First-principles data

crystal & symmetry & case & theory & remark & result \\
\hline
ThNi$_2$Ge$_2$ & I4/mmm, tetragonal & $\mathrm{Sb_{Ge}}$ center, under +0.75% of biaxial strain in the (001) plane (on the ordered crystal's own axes), 25% Sb & GGA-PBEsol & - & lattice constant a 4.165 Å; lattice constant c 9.815 Å; mean distance from the doped site to its 5 nearest neighbours 2.566 Å; change in volume per atom 2.979 % \\
dipotassium disulfide (KS) & P-62m, hexagonal & $\mathrm{Br_{S}}$ center (site 2 of 2), 5.56% Br & GGA-PBE & doubtful & net spin moment of the cell 0.492 μB; largest spin moment on one atom 0.191 μB \\
arsenic tritelluride (As$_2$Te$_3$) & C2/m, monoclinic & free-standing 2D crystal, 2 layers & r²SCAN+D3(BJ)-ATM & - & ionization potential 4.84 eV \\
InGaPSb(11-20) surface & R3m, rhombohedral & 4.2 Å film & PBE+D3 & - & calculated band gap 1.37 eV \\